First-principles data

Within r²SCAN ΔSCF on r²SCAN+rVV10 geometries, a surface Hf atom (bonded to 6 O, and to N of the adsorbate; 3.2 Å below the adsorbate-free surface's top heavy atom) beside intact adsorbed SiH3(NMe2) on amorphous HfO2 with a surface OH density of 6.7 nm⁻² (0.84 nm⁻² coverage) (remark: its lab check passed, but had no case like this; one small patch, and a learned potential made the glass; its calibration, in a metal, may not carry over; less sure for a transition metal in a compound) is found to have a Hf 4f7/2 binding energy (referenced to the vacuum level of the adsorbate-free surface, calibrated to one measured line) of 20.77 eV.